{"compound": "Al3Cu3MoNb", "space_group": "Pmm2", "system": "-2.4% uniaxial strain parallel to [001]", "method": "PET-OMAD-S (machine-learned potential)", "volume [Å³ per atom]": 14.1}
{"compound": "C8H26Al2N4", "space_group": "P-1", "system": "P = 1.5 GPa", "method": "rVV10", "volume [Å³ per atom]": 7.5}
{"compound": "ClF3PdTl2", "space_group": "Amm2", "method": "SevenNet-0 (machine-learned potential)", "volume [Å³ per atom]": 23.3}
{"compound": "Si4Ti3V2", "space_group": "P2_1/c", "system": "biaxially strained by -0.75% in the (001) plane", "method": "PET-OMat-S (machine-learned potential)", "volume [Å³ per atom]": 14.3}